Calculated properties

Crystal; System; Theory; Remark; ¹⁴N quadrupole coupling constant e²qQ/h [MHz]; Quadrupolar asymmetry parameter ηQ
wurtzite AlN; aluminum-site platinum, charge -1, spin 1, about Cs symmetry, nucleus: N with 4 Al at 1.90 to 1.91 Å, 3.05 Å from the atom with the most spin; hybrid DFT (HSE06); the sign means little, as η is near 1; -0.13; 1